| compound | case | functional | remark | result |
|---|---|---|---|---|
| Zn on Hf's site near the interface of amorphous HfO2 on amorphous In3GaZn2O8 | 2.0 Å into the amorphous HfO2 from interface 1, at a site bonded to 8 O | TASK | one site in one model; a metastable level in HSE06; includes a wider rearrangement of the stack; not converged with the cell's size; the same calculation in HSE06 missed its lab check | transition level above valence band of amorphous In3GaZn2O8 (-1/-2) 0.27 eV |
| carbon on the oxygen site with added hydrogen near the interface of a-Al2O3 on a-In3GaZn2O8 | 2.3 Å deep in a-In3GaZn2O8, measured from interface 1 | HISS | one site in one model; a metastable level in HSE06; includes a wider rearrangement of the stack; its depth differs with its charge; the same calculation in HSE06 missed its lab check | transition level above valence band of amorphous In3GaZn2O8 (+4/+3) 1.68 eV; transition level above valence band of amorphous In3GaZn2O8 (+2/+1) 1.97 eV |